Computed values

Crystal	Symmetry	Method	Highest zone-center phonon frequency of the computed cell [cm-1]
monoclinic Sb3AsO2S4	#8	rVV10	627.0